a mean-field microkinetic model on rev-vdW-DF2 (worse than guessing on published processes) run on thermal RhAl ALD (substrate: Al/Rh-terminated RhAl(110), dose order: [RhCl(PF3)2]2, AlCl3, H2), doses: 10 Pa for 2 s then 100 Pa for 10 s then 100 Pa for 10 s, with 5 s purges (remark: this model missed its lab check; growth from the precursor alone may be false; self-limited growth, off the film's composition) finished: net Al GPC at 200 °C = 0.043 atoms/nm²
rev-vdW-DF2 run on bilayer of GaSe-type GaInSe2 (Se-In-Ga-Se from the bottom) on ZrSe2 in AbC BccB stacking, anion positions in capital letters, lowest plane first, strained to remove the lattice mismatch (remark: not checked against measurements) finished: dipole potential step (upper vacuum relative to lower vacuum) = 249.3 mV, ω_shear (rigid layers) = 10.8 1/cm, layer-breathing phonon frequency with the layers treated as rigid = 27.9 1/cm
PBEsol run on α-cristobalite SiO2(101) surface with 4.9 single silanol groups per nm², band of the Si-O stretch of OH bonded to Si (the lower in wavenumber of 2 such; 2 modes per cell) at the reacting site after the step O-Ru(C5H5)* + HCOOH → O-Ru(O2CH)* + CpH (earlier: RuCp2 binds at O-H and loses Cp as CpH), cell area 1.6 nm² (remark: not checked against measurements; the product may have lower forms) finished: infrared band strength per cell for out-of-plane polarisation = 45 km/mol
optB88-vdW//rev-vdW-DF2 run on Al(CH3CH(CH2)CH3)F2* → Al(CH3CH(CH2)CH3)F* + F* on the Al-terminated NiAl(100) surface (remark: this method puts whole depositions too far uphill) finished: surface reaction energy ΔE, each adsorbate in its own cell = 0.11 eV
r2SCAN with HSE06 band edges run on ordered Ga0.75Al0.25P in No. 215, As_Al, alloy with an ordered atomic arrangement (remark: such peaks were too low in GaN) finished: peak emission energy Eem for hole capture at charge 0 (if radiative) = 1.17 eV
r2SCAN+rVV10 run on La2Si2O7 (amorphous), reaction La-O + H2 → La-H + H-O of one molecule with one La-O bond, single representative site, r(La–O) = 2.43 Å, 8 O on the attacked La, 1 Si + 2 La on the leaving O, angles to the bond 108°/157° (remark: barely checked against measurements; a learned potential made the glass; other bonds change too; probably about 0.2 eV too low, to judge by coupled cluster on molecules; the search is unsure in glasses with a metal; the attacked bond doesn't fully break) finished: TS energy (relative to the isolated molecule and bare glass) = 1.74 eV
DD-PBE0 on HSE06 geometries run on 4H-silicon carbide in No. 186, Ga_Si–Be_Si complex, 4H polytype, charge 0, spin 1/2, on the hexagonal site of Si and the hexagonal site of Si, about C1 symmetry, nucleus: C with 1 Be at 1.83 Å, 2 Si at 1.84 to 1.86 Å and 1 Ga at 2.09 Å, 3.1 Å from the atom with the most spin (remark: not fully relaxed; probably depends on the cell's size) finished: isotropic HFCC for ¹³C = 5.60 MHz, dipolar ¹³C hyperfine coupling constant T (A∥ = a_iso + 2T) = 6.97 MHz, site spin magnetisation (Voronoi-cell integration) = 0.058 electrons
r2SCAN with HSE06 band edges run on rhombohedral barium titanate, Ru_i, under the most favourable growth conditions for the dopant, Δμ_Ru = 0 eV relative to the elemental phase (remark: a lower state may be missing; not checked against measurements) finished: formation energy E_f of the defect with charge +4 for a Fermi level at the top of the valence band = -2.83 eV, formation energy E_f of the defect with charge +3 for a Fermi level at the top of the valence band = -1.56 eV, formation energy E_f of the defect with charge +2 for a Fermi level at the top of the valence band = 0.63 eV, formation energy E_f of the defect with charge +1 for a Fermi level at the top of the valence band = 2.84 eV, formation energy E_f of the defect with charge 0 for a Fermi level at the top of the valence band = 5.95 eV, defect formation enthalpy with the Fermi energy at midgap = 4.37 eV